Simulation summary

hydroxylated monoclinic HfO2(-111), with 2.3 terminal OH and 2.3 bridging OH per nm², then modified (OH replaced by F: 3.1 per nm²), recoil ejection of HfF from the surface, kick along the outward normal to the group HfF as a whole with ligands that it shared with its neighbours, which has 6 Hf-O and 1 F-Hf bonds to the surface and whose Hf lies 2.66 Å below the highest atom, 1.31 nm² cell at 0 K by r²SCAN+rVV10 on r²SCAN geometries (remark: not checked against measurements) → ΔE for removal of neutral HfF to infinity (all atoms frozen) 21.50 eV